Mn<sub>2</sub>Bi<sub>3</sub>(0001) (R-3c), 8.7 Å film; HSE06; work function: 3.89 eV
Ac2Cd2AsPO2 (Imma); HSE06; theoretical band gap: 1.86 eV
Al<sub>5</sub>P<sub>2</sub>Sb<sub>3</sub> (Imm2); MACE-MPA-0 (machine-learned potential); shear modulus (Hill average): 30.34 GPa; Young's modulus (Hill average): 78.96 GPa; Poisson's ratio (Hill average): 0.301; Vickers hardness (empirical estimate): 4.582 GPa; longitudinal speed of sound in a polycrystal: 5.418 km/s; transverse speed of sound in a polycrystal: 2.890 km/s
Sr<sub>3</sub>NiPbO<sub>6</sub> (R-3c), Se<sub>O</sub>, 1 in 24; r²SCAN+rVV10; net spin moment of the cell: 8 μB; largest spin moment on one atom: 1.630 μB
ZrTi<sub>3</sub>V<sub>2</sub>Si<sub>6</sub> (Pm), neutral Zr<sub>V</sub> (next to 8 Si, 2 Ti and 2 V), 24-atom cell; r2SCAN; density of states within about 0.4 eV of the Fermi level: 0.580 states/eV per atom
CuAl<sub>4</sub>(110) (I4/mmm), 6.0 Å film; PBEsol (remark: doubtful); density of states within about 0.2 eV of the Fermi level: 0.464 states/eV per atom
Mo<sub>9</sub>Pt<sub>2</sub>Ag (P2/m), Nb<sub>Mo</sub> (site 2 of 4), 1 in 18; r2SCAN; lattice constant a: 5.614 Å; lattice constant b: 3.951 Å; lattice constant c: 8.874 Å; mean distance from the doped site to its 12 nearest neighbours: 2.839 Å; change in volume per atom: 0.682 %
TiMoSe<sub>4</sub> (C2/m); r²SCAN+D3(BJ); lattice constant a: 26.20 Å; lattice constant b: 3.361 Å; lattice constant c: 5.905 Å; density: 6.027 g/cm³; mean distance to the nearest neighbour: 2.528 Å; β of the conventional cell: 102.9 °
AlB2-type vanadium diboride (P6/mmm), S<sub>B</sub>, 1 in 16; r2SCAN; substitution energy: 5.79 eV
AuIn<sub>2</sub> (Fm-3m), Ag<sub>In</sub>, 3.12% Ag; PBEsol (remark: doubtful); density of states within about 0.4 eV of the Fermi level: 0.365 states/eV per atom
Fe6CoNi3 (P4mm), Ag substituting for Fe (site 1 of 6), 16.7% Ag; WC; net spin moment of the cell: 17.32 μB; largest spin moment on one atom: 2.816 μB
TlMnVCl<sub>6</sub> (P312), neutral Va<sub>Cl</sub>, 27-atom cell; r2SCAN; mean outward shift of the defect site's first shell of neighbours: 0.396 Å; largest shift of a host atom: 0.463 Å
VSn, thin (10-11)-oriented layer, about 8 Å thick; PBEsol; theoretical band gap: 0.00 eV
Ir3Rh (P63/mmc); r²SCAN-L; volume: 14.4 Å³/atom
MgIn<sub>2</sub>(010) (Cm), 10.0 Å film; HSE06; work function: 3.70 eV
barium hexafluoronickelate(IV) (R-3m), (11-20) surface, 7.3 Å film; PBEsol; electron affinity: 7.02 eV